Simulation summary

1. CoMnMoN3 in Cm, No. 8, neutral vacant N site, nitrogen-rich environment: DFT (r2SCAN) energy of formation 0.36 eV
2. AlNb4N5 in P63/mmc, No. 194, neutral vacant Nb site, niobium-rich environment: DFT (r2SCAN) energy of formation 3.63 eV